Crystal	Space group	System	Method	Volumetric heat capacity at constant volume [MJ/(m³ K)]
Sr2AlNbO6	Fm-3m	at 600 K	r2SCAN	3.25
NiIrF$_6$	No. 163	at a temperature of 600 K	r²SCAN+U	3.31
SrZrWO$_6$	No. 163	at a temperature of 600 K	r2SCAN	2.62
Cs3Mo4O4(PO4)3	P1	at 600 K	r²SCAN+U	1.88